Calculated properties

crystal & system & theory & remark & result \\
\hline
subsurface B_i in Al3Ta(110) (Al termination) & 1.4 B atoms/nm², most stable site up to 2.15 Å deep & RPBE on rescaled rev-vdW-DF2 geometries & the same calculation in rev-vdW-DF2 missed its lab check on pure metals & incorporation energy of B with μ_B = E(BH3) − 3/2 E(H2) (gas-phase molecules, negative when exothermic) -0.02 eV; E_rel with respect to B_ads -0.82 eV \\
subsurface interstitial H under the Si-terminated Mo3Si(110) surface & 1.5 H atoms/nm², most stable site up to 2.15 Å deep & rev-vdW-DF2 & this method missed its lab check on pure metals & dissociative absorption energy of gaseous H2 per H atom (negative for exothermic uptake) 0.69 eV; E_rel with respect to H_ads 0.78 eV \\
subsurface interstitial S under the Al(111) surface & 2.0 S atoms/nm², most stable site up to 2.15 Å deep & rev-vdW-DF2 & this method missed its lab check on pure metals; a host atom moved far off its site & S incorporation energy referenced to gaseous H2S minus H2 (negative means exothermic) 0.13 eV; E_rel with respect to S_ads 2.00 eV \\
Al/Sc-terminated Al3Sc(111) with S in a subsurface interstitial position & 1.1 S atoms/nm², most stable site 2.15 to 4.3 Å deep & rev-vdW-DF2 & this method missed its lab check on pure metals; metastable, as a structure with a displaced host atom lies over 1 eV lower & S incorporation energy referenced to gaseous H2S minus H2 (negative means exothermic) 1.17 eV; E_rel with respect to S_ads 3.40 eV \\
subsurface interstitial B under the Co/Si-terminated CoSi(100) surface & 1.3 B atoms/nm², most stable site up to 2.15 Å deep & rev-vdW-DF2 & this method missed its lab check on pure metals; the clean slab may be magnetic; a host atom moved far off its site; metastable, as a structure with a displaced host atom lies lower & incorporation energy of B with μ_B = E(BH3) − 3/2 E(H2) (gas-phase molecules, negative when exothermic) 0.46 eV \\
interstitial H atom just below the stepped (10-15) surface of ruthenium & 1.0 H atoms/nm², most stable site 2.15 to 4.3 Å deep & BEEF-vdW on rescaled rev-vdW-DF2 geometries & the same calculation in rev-vdW-DF2 missed its lab check on pure metals & dissociative absorption energy of gaseous H2 per H atom (negative for exothermic uptake) 0.50 eV; E_rel with respect to H_ads 0.97 eV \\
subsurface interstitial C under the Pd(100) surface & 1.6 C atoms/nm², most stable site up to 2.15 Å deep & RPBE on rescaled rev-vdW-DF2 geometries & the same calculation in rev-vdW-DF2 missed its lab check on pure metals & absorption energy E_abs (C from gaseous CH4 minus 2 H2, negative values exothermic) 1.63 eV; E_rel with respect to C_ads 0.47 eV \\
subsurface interstitial O under the Ru/Si-terminated CsCl-type RuSi(110) surface & 1.4 O atoms/nm², most stable site up to 2.15 Å deep & RPBE on rescaled rev-vdW-DF2 geometries & the same calculation in rev-vdW-DF2 missed its lab check on pure metals & O incorporation energy referenced to gaseous H2O minus H2 (negative means exothermic) 3.53 eV; E_rel with respect to O_ads 3.33 eV \\
O at a subsurface interstitial site of Cu(110) & 1.8 O atoms/nm², most stable site 2.15 to 4.3 Å deep & r²SCAN+rVV10 on rescaled rev-vdW-DF2 geometries & the same calculation in rev-vdW-DF2 missed its lab check on pure metals & O incorporation energy referenced to gaseous H2O minus H2 (negative means exothermic) 2.49 eV; E_rel with respect to O_ads 1.91 eV \\
subsurface interstitial N under the Al/Ir-terminated IrAl(110) surface & 2.0 N atoms/nm², most stable site up to 2.15 Å deep & r²SCAN+rVV10 on rescaled rev-vdW-DF2 geometries & the same calculation in rev-vdW-DF2 missed its lab check on pure metals & incorporation energy of N with μ_N = E(NH3) − 3/2 E(H2) (gas-phase molecules, negative when exothermic) 3.42 eV; E_rel with respect to N_ads 2.25 eV \\
subsurface interstitial C under the Al/Co-terminated CoAl(110) surface & 1.5 C atoms/nm², most stable site 2.15 to 4.3 Å deep & RPBE on rescaled rev-vdW-DF2 geometries & the same calculation in rev-vdW-DF2 missed its lab check on pure metals; a whole plane shifted sideways, so it may depend on the slab's size & absorption energy E_abs (C from gaseous CH4 minus 2 H2, negative values exothermic) 4.17 eV; E_rel with respect to C_ads 2.24 eV \\
subsurface interstitial O under the ferromagnetic Co(0001) surface & 2.1 O atoms/nm², most stable site 2.15 to 4.3 Å deep & r²SCAN+rVV10 on rescaled rev-vdW-DF2 geometries & the same calculation in rev-vdW-DF2 missed its lab check on pure metals & O incorporation energy referenced to gaseous H2O minus H2 (negative means exothermic) 2.09 eV; E_rel with respect to O_ads 2.46 eV \\